Calculated properties

Within r²SCAN+rVV10 with HSE06 band edges, the BP(110)/KPrTe$_{2}$(10$\bar{1}$4) heterojunction (remark: 4f levels left out) is found to have a valence band discontinuity ΔE$_{v}$ (positive if higher in BP) of -0.33 eV and a conduction band discontinuity ΔE$_{c}$ (positive if higher in BP) of 0.02 eV.
Within r²SCAN+rVV10 with HSE06 band edges, the Zn$_{2}$SnO$_{4}$(010) [spinel (110)]/AlInAs$_{2}$(112) [zincblende (110)] heterojunction is found to have a valence band discontinuity ΔE$_{v}$ (positive if higher in Zn$_{2}$SnO$_{4}$) of -2.09 eV and a conduction band discontinuity ΔE$_{c}$ (positive if higher in Zn$_{2}$SnO$_{4}$) of -0.67 eV.
the GaP(110)/AlP(110) heterojunction was studied in HSE06, where its valence band discontinuity ΔE$_{v}$ (positive if higher in GaP) equals 0.59 eV. In the lab, the interface of AlP with GaP (zincblende) shows a valence band offset of 0.55 eV (GaP's edge is the higher).
P2/c InTaO4(11-1) on I-42m Ag2BaGeS4(001) was studied in r²SCAN+rVV10 with HSE06 band edges, where its valence band discontinuity ΔE$_{v}$ (positive if higher in InTaO$_{4}$) equals -3.04 eV and its conduction band discontinuity ΔE$_{c}$ (positive if higher in InTaO$_{4}$) equals 0.70 eV.
Within r²SCAN+rVV10 with HSE06 band edges, I4/mmm Pr2O2Te(103) on R-3 Ba2BiSbO6(10-14) (remark: 4f levels left out) is found to have a valence band discontinuity ΔE$_{v}$ (positive if higher in Pr$_{2}$O$_{2}$Te) of 1.91 eV and a conduction band discontinuity ΔE$_{c}$ (positive if higher in Pr$_{2}$O$_{2}$Te) of 1.45 eV.
the InPO$_{4}$(010)/Ag$_{3}$PS$_{4}$(110) heterojunction was studied in r²SCAN+rVV10 with HSE06 band edges, where its valence band discontinuity ΔE$_{v}$ (positive if higher in InPO$_{4}$) equals -4.18 eV and its conduction band discontinuity ΔE$_{c}$ (positive if higher in InPO$_{4}$) equals -1.95 eV.
Within r²SCAN+rVV10 with HSE06 band edges, the hexagonal CdSe(10$\bar{1}$0)/Ca$_{4}$As$_{2}$O(001) heterojunction is found to have a valence band discontinuity ΔE$_{v}$ (positive if higher in CdSe) of -0.59 eV and a conduction band discontinuity ΔE$_{c}$ (positive if higher in CdSe) of -1.00 eV.
the K$_{2}$HgO$_{2}$(001)/P(010) heterojunction was studied in r²SCAN+rVV10 with HSE06 band edges, where its valence band discontinuity ΔE$_{v}$ (positive if higher in K$_{2}$HgO$_{2}$) equals -0.49 eV and its conduction band discontinuity ΔE$_{c}$ (positive if higher in K$_{2}$HgO$_{2}$) equals 2.40 eV.
F-43m LiAlSi(110) on P21/c Ca3WO6(10-1) was studied in r²SCAN+rVV10 with HSE06 band edges, where its valence band discontinuity ΔE$_{v}$ (positive if higher in LiAlSi) equals 4.08 eV and its conduction band discontinuity ΔE$_{c}$ (positive if higher in LiAlSi) equals -0.07 eV.
Within r²SCAN+rVV10 with dielectric-dependent hybrid r²SCAN band edges, I-42d ZnSiAs2(110) on I-42d ZnSnP2(110) (remark: not checked against measurements) is found to have a valence band discontinuity ΔE$_{v}$ (positive if higher in ZnSiAs$_{2}$) of 0.18 eV and a conduction band discontinuity ΔE$_{c}$ (positive if higher in ZnSiAs$_{2}$) of 0.17 eV.
Within r²SCAN+rVV10 with HSE06 band edges, the MgAl$_{2}$C$_{2}$(0001)/ZnTe(110) heterojunction is found to have a valence band discontinuity ΔE$_{v}$ (positive if higher in MgAl$_{2}$C$_{2}$) of 0.25 eV and a conduction band discontinuity ΔE$_{c}$ (positive if higher in MgAl$_{2}$C$_{2}$) of 0.74 eV.
Within r²SCAN+rVV10 with dielectric-dependent hybrid r²SCAN band edges, the AlGaAs$_{2}$(100) [zincblende (110)]/CdSnP$_{2}$(110) heterojunction (remark: not checked against measurements) is found to have a valence band discontinuity ΔE$_{v}$ (positive if higher in AlGaAs$_{2}$) of 0.00 eV and a conduction band discontinuity ΔE$_{c}$ (positive if higher in AlGaAs$_{2}$) of 0.57 eV.
Within HSE06, the InGaAs$_{2}$(001) [zincblende (100)]/ZnSe(100) heterojunction, lattice match 2 (remark: not checked against measurements) is found to have a valence band discontinuity ΔE$_{v}$ (positive if higher in InGaAs$_{2}$) of 0.64 eV and a conduction band discontinuity ΔE$_{c}$ (positive if higher in InGaAs$_{2}$) of -1.12 eV.
Pnma Sr2Sn(001) on I41/amd TiO2(112) was studied in r²SCAN+rVV10 with HSE06 band edges, where its valence band discontinuity ΔE$_{v}$ (positive if higher in Sr$_{2}$Sn) equals 3.47 eV and its conduction band discontinuity ΔE$_{c}$ (positive if higher in Sr$_{2}$Sn) equals 0.40 eV.
Within r²SCAN+rVV10 with HSE06 band edges, P-4m2 Si3Ge(112) [diamond structure (110)] on I-42d MgGeP2(110) (remark: not checked against measurements) is found to have a valence band discontinuity ΔE$_{v}$ (positive if higher in Si$_{3}$Ge) of 1.03 eV and a conduction band discontinuity ΔE$_{c}$ (positive if higher in Si$_{3}$Ge) of -0.23 eV.
Within r²SCAN+rVV10 with HSE06 band edges, the Ca$_{2}$Sn(001)/SrO(100) heterojunction is found to have a valence band discontinuity ΔE$_{v}$ (positive if higher in Ca$_{2}$Sn) of 4.26 eV and a conduction band discontinuity ΔE$_{c}$ (positive if higher in Ca$_{2}$Sn) of -0.14 eV.
Within r²SCAN+rVV10 with HSE06 band edges, the Rb$_{2}$S(111)/Be$_{2}$C(111) heterojunction is found to have a valence band discontinuity ΔE$_{v}$ (positive if higher in Rb$_{2}$S) of -2.39 eV and a conduction band discontinuity ΔE$_{c}$ (positive if higher in Rb$_{2}$S) of -1.34 eV.
the Rb$_{2}$CaH$_{4}$(001)/Sc$_{2}$O$_{3}$(100) heterojunction was studied in r²SCAN+rVV10 with HSE06 band edges, where its valence band discontinuity ΔE$_{v}$ (positive if higher in Rb$_{2}$CaH$_{4}$) equals 1.31 eV and its conduction band discontinuity ΔE$_{c}$ (positive if higher in Rb$_{2}$CaH$_{4}$) equals 0.05 eV.
the InGaSb$_{2}$(100) [zincblende (110)]/ZnSnSb$_{2}$(110) heterojunction was studied in r²SCAN+rVV10 with HSE06 band edges (remark: not checked against measurements), where its valence band discontinuity ΔE$_{v}$ (positive if higher in InGaSb$_{2}$) equals 0.02 eV and its conduction band discontinuity ΔE$_{c}$ (positive if higher in InGaSb$_{2}$) equals -0.23 eV.
Within r²SCAN+rVV10 with HSE06 band edges, the monoclinic ZrO$_{2}$(11$\bar{1}$)/monoclinic HfO$_{2}$(11$\bar{1}$) heterojunction is found to have a valence band discontinuity ΔE$_{v}$ (positive if higher in ZrO$_{2}$) of -0.20 eV and a conduction band discontinuity ΔE$_{c}$ (positive if higher in ZrO$_{2}$) of -0.66 eV.
Within r²SCAN+rVV10 with HSE06 band edges, the InAs(100)/CuAlTe$_{2}$(001) heterojunction, lattice match 2 (remark: not checked against measurements) is found to have a valence band discontinuity ΔE$_{v}$ (positive if higher in InAs) of -0.25 eV and a conduction band discontinuity ΔE$_{c}$ (positive if higher in InAs) of -2.07 eV.
the SiC(110) [F$\bar{4}$3m]/AlP(110) heterojunction was studied in r²SCAN+rVV10 with HSE06 band edges, where its valence band discontinuity ΔE$_{v}$ (positive if higher in SiC) equals -0.31 eV and its conduction band discontinuity ΔE$_{c}$ (positive if higher in SiC) equals -0.35 eV.
the BaMg$_{2}$As$_{2}$(10$\bar{1}$1)/BeSiN$_{2}$(100) heterojunction was studied in r²SCAN+rVV10 with HSE06 band edges, where its valence band discontinuity ΔE$_{v}$ (positive if higher in BaMg$_{2}$As$_{2}$) equals 1.91 eV and its conduction band discontinuity ΔE$_{c}$ (positive if higher in BaMg$_{2}$As$_{2}$) equals -3.02 eV.
the AlSb(110)/AgAlTe$_{2}$(110) heterojunction, lattice match 3 was studied in HSE06 (remark: this method missed its lab check), where its valence band discontinuity ΔE$_{v}$ (positive if higher in AlSb) equals 0.51 eV and its conduction band discontinuity ΔE$_{c}$ (positive if higher in AlSb) equals 0.10 eV.
Within r²SCAN+rVV10 with HSE06 band edges, the Ba$_{2}$NF(10$\bar{1}$4)/ScF$_{3}$(100) heterojunction is found to have a valence band discontinuity ΔE$_{v}$ (positive if higher in Ba$_{2}$NF) of 5.52 eV and a conduction band discontinuity ΔE$_{c}$ (positive if higher in Ba$_{2}$NF) of -1.43 eV.
Within r²SCAN+rVV10 with HSE06 band edges, the c-BN(111)B/KLaS$_{2}$(0001) heterojunction is found to have a valence band discontinuity ΔE$_{v}$ (positive if higher in BN) of 1.22 eV and a conduction band discontinuity ΔE$_{c}$ (positive if higher in BN) of 3.57 eV.
the B$_{6}$O(10$\bar{1}$1)/cubic GeTe(100) heterojunction was studied in r²SCAN+rVV10 with HSE06 band edges, where its valence band discontinuity ΔE$_{v}$ (positive if higher in B$_{6}$O) equals -1.22 eV and its conduction band discontinuity ΔE$_{c}$ (positive if higher in B$_{6}$O) equals 1.31 eV.
Within r²SCAN+rVV10 with HSE06 band edges, the AlP(110)/Dy$_{2}$O$_{3}$(110) heterojunction (remark: 4f levels left out) is found to have a valence band discontinuity ΔE$_{v}$ (positive if higher in AlP) of 2.96 eV and a conduction band discontinuity ΔE$_{c}$ (positive if higher in AlP) of -0.27 eV.
the ZnSe(110)/ZnSnAs$_{2}$(110) heterojunction was studied in r²SCAN+rVV10 with dielectric-dependent hybrid r²SCAN band edges (remark: not checked against measurements), where its valence band discontinuity ΔE$_{v}$ (positive if higher in ZnSe) equals -1.16 eV and its conduction band discontinuity ΔE$_{c}$ (positive if higher in ZnSe) equals 0.96 eV.
Within HSE06, the PbSe(100)/ZnTe(100) heterojunction, lattice match 2 (remark: this method missed its lab check) is found to have a valence band discontinuity ΔE$_{v}$ (positive if higher in PbSe) of -0.14 eV and a conduction band discontinuity ΔE$_{c}$ (positive if higher in PbSe) of -1.88 eV.
the ZnSnAs$_{2}$(100)/BeTe(100) heterojunction, lattice match 2 was studied in HSE06 (remark: not checked against measurements), where its valence band discontinuity ΔE$_{v}$ (positive if higher in ZnSnAs$_{2}$) equals 0.65 eV and its conduction band discontinuity ΔE$_{c}$ (positive if higher in ZnSnAs$_{2}$) equals -1.07 eV.
Within r²SCAN+rVV10 with HSE06 band edges, the SrHCl(001)/SrBi$_{2}$Ta$_{2}$O$_{9}$(100) heterojunction is found to have a valence band discontinuity ΔE$_{v}$ (positive if higher in SrHCl) of 1.08 eV and a conduction band discontinuity ΔE$_{c}$ (positive if higher in SrHCl) of 2.38 eV.